We ran PBEsol on InNTi₂ [R3̄m, #166] and found that its ΔE (vs. P63/mmc phase) is 34.65 meV atom⁻¹.
When GaLi₂Rh [F4̄3m, #216] is calculated with r²SCAN, the ρ(300 K) is 8 micro-ohm cm.